DFT results

1. second intermediate in the aqueous cleavage of the Si-Si bond of SiH2(OH)-SiH2PH2 (a cluster model of phosphorus-doped silicon) by F⁻, 3 further explicit waters, etchant at 1 mol/L, associative path; at this point: with the bond broken and a new group on the center: ωB97M-V/SMD//B3LYP-D4 IAO atomic charge at the Si centre 1.42 e, net atomic charge of the leaving Si from IAO population analysis -0.15 e, Wiberg bond index (WBI) for the new Si-F bond 0.58
2. clean Ru(0001) surface, reaction RuO4 → RuO3* + O* at a full inhibitor layer of 1,3-dimethylimidazol-2-ylidene (bound by IMe → C5H7N2* + ½ H2; 3.8 per nm²), less one molecule per cell,, A = 1.57 nm² per cell: rev-vdW-DF2//r2SCAN+rVV10 (remark: not checked against measurements; from a constrained structure, not a true saddle; its electronic state is in doubt) energy of the transition state with respect to the separated reactants -4.43 eV, transition-state destabilization by the inhibitor (positive if raised), inhibited minus uninhibited surface at their respective best sites 0.11 eV
3. the reaction CH3N(C)CH2CH2NCH2* → CH3N(C)CH2CH2NCH* + H* on Al/Ni-terminated NiAl(110): harmonic transition-state theory on optB88-vdW//rev-vdW-DF2 (remark: the same calculation in rev-vdW-DF2 missed its lab check on barriers) log10(kf/s⁻¹) at 200 °C 8.0, log10(kf/s⁻¹) at 300 °C 8.9, log10(kf/s⁻¹) at 400 °C 9.5, common logarithm of the rate constant of the back reaction in s⁻¹ per site, at 300 °C and unit coverages 7.8
4. bare Mo(110), C atom (bonded to 3 H and C; C-C 1.53 Å) of intact adsorbed ZnEt2, coverage 0.89 per nm²: r2SCAN ΔSCF on r2SCAN+rVV10 geometries (remark: its lab check passed, but had no case like this; at best metastable, as a reacted form is lower; a charge-transfer final state, so the main line may lie higher) carbon 1s electron binding energy below the Fermi level after calibration against a single experimental peak 284.37 eV
5. gaseous BMeF, name: fluoro(methyl)boron: ωB97M-V//ωB97X-D3(BJ) ionization energy (adiabatic) 6.77 eV
6. gas-phase dissociative ionization e⁻ + BCl2(NEt2) → BCl2 + NEt2⁺ (rearranged) + 2 e⁻: B2GP-PLYP-D3(BJ)//ωB97X-D3(BJ) (remark: not checked against measurements) thermodynamic threshold energy at 0 K 10.41 eV
7. CH4(ad) → CH3(ad) + H(ad) on β-Mo2N(001) (Mo/N-terminated): r2SCAN+rVV10//rev-vdW-DF2 (remark: the same calculation in rev-vdW-DF2 missed its lab check) activation barrier relative to the adsorbed reactant 0.81 eV, apparent activation barrier, referenced to the gas-phase reactant 0.51 eV
8. vacancy-compensated Zr-doped AlN in the layered hexagonal phase, kept flat, with 12.5% Zr and 4.17% vacancies per cation site, zero pressure, one Al40Zr6N48 SQS: PBEsol (remark: not checked against measurements) unit-cell edge length a 3.360 Å, c-axis lattice parameter 4.244 Å
9. reaction CoCl2Br(g) → CoCl2(g) + Br(g): B2GP-PLYP-D3(BJ)//ωB97X-D3(BJ) (remark: not checked against measurements) ΔE_diss(0 K) 1.16 eV
10. gas-phase dissociation AgCl(CNMe) → Ag(CNMe) + Cl, CNMe: methyl isocyanide: CCSD(T)//ωB97X-D3(BJ) (remark: not checked against measurements) ΔE_diss(0 K) 4.55 eV
11. ZnInGaO4 (indium gallium zinc oxide) (R3m, No. 160), Ca dopant on a Ga site (CaGa): r2SCAN with HSE06 band edges + a polaron self-interaction correction (remark: such peaks were too low in GaN; this method missed its lab check on levels) photoluminescence peak energy for radiative recombination of a conduction-band electron with the defect in charge state 0 1.35 eV
12. reaction Ir(CH2CHCH2)3(g) + 1/2 [Al(N(CH3)2)3]2(g) → IrAl(s) + 3 CH3CHCH2(g) + 3 HCN(g) + 3 CH4(g): RPBE//rev-vdW-DF2 (remark: this method missed its lab check, putting depositions too far uphill) reaction energy (electronic) -0.91 eV, thermodynamic driving force as ΔG of reaction at 200 °C, each gas at 1 bar -7.34 eV, thermodynamic driving force as ΔG of reaction at 300 °C, each gas at 1 bar -8.55 eV, thermodynamic driving force as ΔG of reaction at 400 °C, each gas at 1 bar -9.75 eV
13. In-Ga-Zn oxide (amorphous, 1:1:4 metal atomic ratio), O atom (neighbours Zn at 1.92 Å (which has 4 O), Zn at 1.96 Å (4 O), Zn at 1.97 Å (4 O), Zn at 2.03 Å (4 O)), quenched structure 4, no defects: r2SCAN ΔSCF (remark: not checked against measurements; a learned potential made the glass) O 1s binding energy relative to the average for oxygen in the defect-free film -0.34 eV
14. reaction SiCl2(SH)(g) + e⁻ → SiCl2⁺(g) + SH(g) + 2e⁻: ωB97M-V//ωB97X-D3(BJ) (remark: not checked against measurements) thermodynamic threshold energy at 0 K 11.49 eV
15. H_i in a-Ga-Zn-O (Ga:Zn = 2:1), 168-atom supercell, sample 1: r2SCAN + transition-state theory (remark: a learned potential made the glass; the activation energy is too high, to judge by measurements) log₁₀(D / cm² s⁻¹) at 100 °C for EF = E_CBM, including trapping at q = -1 -16.4, log₁₀(D / cm² s⁻¹) at 200 °C for EF = E_CBM, including trapping at q = -1 -13.2, log₁₀(D / cm² s⁻¹) at 300 °C for EF = E_CBM, including trapping at q = -1 -11.1, log₁₀(D / cm² s⁻¹) at 400 °C for EF = E_CBM, including trapping at q = -1 -9.6
16. the reaction 3 MoOCl4(g) + SiCl4(g) + 11 H2(g) → Mo3Si(s) + 16 HCl(g) + 3 H2O(g): ωB97M-V with measured sublimation enthalpies and rev-vdW-DF2's formation energy of the solid (remark: this method missed its lab check) ΔrH(298 K) -2.03 eV